Simulation summary

Formula	Symmetry	System	Functional	Result
NiGaSi₂O₆	R3	ordered R3 structure with 23% unlike-atom pairs	DFT (r2SCAN)	D_calc 4.591 g/cc; mean nearest-neighbour distance 1.790 angstrom; lattice parameter along the a axis 4.787 angstrom; c-axis length 30.68 angstrom
TaAs2	C2/m	-1% biaxial strain in the (001) plane	DFT (r2SCAN)	cell volume per atom 17.8 Å³ per atom